Computed values

Crystal	Space group	Case	Functional	Remark	Result
B3N2P	C222	-	PET-MAD-S 1.6 (machine-learned potential)	-	elastic Debye temperature 1413 K
Ti2PdPtGe2	P-4m2	-	r2SCAN	doubtful	mean electronic relative permittivity 18.68; long-wavelength refractive index (mean over directions) 4.322
rock-salt MgSe	Fm-3m	+5.4% [110]/[001] shear strain	PET-OMAD-S (machine-learned potential)	-	energy relative to the unstrained cell 7.354 meV/atom; shear stress 2.163 GPa
Sr6AsP3	Cm	-	TASK	-	hole mass (harmonic mean over directions) 0.554 m_e
Sn4Ca	I4/mmm	-	LAK	-	formation energy 0.08 eV per atom
PtBa2Se	R-3m	-	TASK	-	theoretical band gap 2.61 eV
Lu2S	P4/nmm	-	PBEsol	-	volume 22.4 Å³ per atom
SnHfSe3Te	P3m1	-	r2SCAN+rVV10	-	density 6.742 g/cm³; mean distance to the nearest neighbour 2.727 Å; lattice constant a 3.842 Å; lattice constant c 12.75 Å; mean distance from the Sn site to its 6 nearest neighbours 2.719 Å